First-principles data

EV93 run on Ba2Ir3O8 [C2/m], neutral Ir interstitial, 26-atom cell (remark: doubtful: the average over energy may be far from the value at the Fermi level itself, and can even change the other way) finished: density of states within about 0.4 eV of the Fermi energy = 0.434 states/eV per atom
DFT-HSE06 run on AuAgBa4O6 [Cmcm], Cl at the O position (site 3 of 3), 1 out of 12 (remark: doubtful: it includes the strain energy of another functional's geometry) finished: ΔE_sub = 1.73 eV